Q: What does mBJ give for Al3PAs2 (I-4m2)?
A: The calculated minimum direct band gap is 2.529 eV.